DFT results

r2SCAN run on KCoW2O8 [P-3m1] finished: net magnetization = 0.00 μB per atom
r2SCAN+rVV10 run on tetragonal Tl4SBr2 [P4mm] finished: net magnetization = 0.00 μB per atom